Calculated properties

## MoPd5Ag2 (space group No. 139)
r2SCAN results
lattice constant a: 3.960 Å
lattice constant c: 15.77 Å
density: 11.33 g/cm³
mean distance to the nearest neighbour: 2.734 Å
mean distance from Ag to its 12 nearest neighbours: 2.853 Å

## DyOs2Si2 (space group No. 139)
PBEsol results
lattice constant a: 4.116 Å
lattice constant c: 9.655 Å

## Mo2VReS8 (space group Cm), N substituting for S (site 6 of 8), 1 in 16
r2SCAN+D3(BJ) results
lattice constant a: 24.60 Å
lattice constant b: 3.138 Å
lattice constant c: 5.430 Å
mean distance from the doped site to its 3 nearest neighbours: 2.015 Å
change in volume per atom: -1.522 %

## TaSnS2Se2 (space group No. 164)
r2SCAN+D3(BJ) results
lattice constant a: 3.581 Å
lattice constant c: 12.14 Å

## Cu6TaVTe8 (space group No. 115)
r2SCAN results
lattice constant a: 8.391 Å
lattice constant c: 5.932 Å

## TaAu5 (space group P4/mmm)
r2SCAN results
lattice constant a: 2.933 Å
lattice constant c: 12.19 Å

## Mg5PdZn2 (space group No. 69), nickel on the palladium site (Ni_Pd), 1 in 4
PBEsol results
remark: doubtful: the k-mesh, or the interpolation on it, may be too coarse
lattice constant a: 9.703 Å
lattice constant b: 9.785 Å
lattice constant c: 12.38 Å

## YVO4 (space group No. 141), platinum on the vanadium site (Pt_V), 16.7% Pt
r2SCAN results
lattice constant a: 7.132 Å
lattice constant c: 6.389 Å
mean distance from the doped site to its 4 nearest neighbours: 1.875 Å
change in volume per atom: 1.514 %

## ScAlGe (space group No. 129)
r2SCAN results
lattice constant a: 3.876 Å
lattice constant c: 7.161 Å

## L21 MnCo2Sn, germanium on the cobalt site (Ge_Co), 12.5% Ge
PBEsol results
lattice constant a: 5.986 Å
mean distance from the doped site to its 8 nearest neighbours: 2.642 Å
change in volume per atom: 4.436 %

## Pd2Te3, (10-10)-oriented slab, about 11 Å thick
PBEsol results
lattice constant a: 4.090 Å
lattice constant b: 15.68 Å
mean distance to the nearest neighbour: 2.668 Å
height between the outermost atoms: 9.373 Å

## Pd2NiAu (space group No. 123)
PBEsol results
lattice constant a: 2.776 Å
lattice constant c: 7.365 Å